DFT results

DFT (r2SCAN) run on Tb₅O₁₀Se₂Cl₃ [C2/m] finished: electrons per atom (filled shells, O 2p) = 4.9, band centre from the valence band top (filled shells, O 2p) = -2.37 eV
DFT (r2SCAN) run on CuPd₈Si₂ [Immm] finished: electrons per atom (filled shells, Pd 4d) = 9.3, band centre from the Fermi level (filled shells, Pd 4d) = -3.00 eV, electrons per atom (filled shells, Cu 3d) = 9.8, band centre from the Fermi level (filled shells, Cu 3d) = -2.14 eV, electrons per atom (filled shells, Si 3p) = 2.6, band centre from the Fermi level (filled shells, Si 3p) = -4.52 eV